First-principles data

formula  symmetry  functional  remark  enthalpy of formation [eV per atom]  measured
CoW  P4/mmm, #123  PET-OMat-S (machine-learned potential)  -  0.05  -
SnPd2La2As  P-6m2, #187  vdW-DF-cx  doubtful: it includes the strain energy of another functional's geometry  -1.04  -
InLa3O  P4/mmm, #123  LAK  doubtful: it relaxed to a cell whose proportions differ from the given one's by over 8%  -1.45  -
BaS2  I4/mcm  PET-OMAD-S (machine-learned potential)  -  -1.44  -
SiO2  Pnma, #62  r2SCAN  -  -2.81  SiO2 (cristobalite): formation enthalpy = -909.5 kJ/mol (298 K, marked uncertain)
Al5P2AsSb2  R3m, #160  PBEsol  -  -0.30  -
Zr2SnSe3Te3  Cm, #8  BEEF-vdW  -  -0.76  -
Cu3CoNiTa  R3m, #160  PBEsol  -  0.02  -